- Mg3ZnIn2 (P4/mmm), neutral Mg-on-In antisite, 24-atom cell, from the pure elements: r2SCAN+D3(BJ) (remark: doubtful: it includes the strain energy of another functional's geometry) defect formation energy 0.12 eV
- In2GaP2As (P-3m1), neutral In-on-P antisite, 24-atom cell, from the pure elements: mBEEF (remark: doubtful: it includes the strain energy of another functional's geometry) defect formation energy 0.05 eV